Simulation summary

Within LAK, ordered Sn0.5Si0.25Ge0.25O2 (Imm2, #44) is found to have a m_e* of 0.27 m0.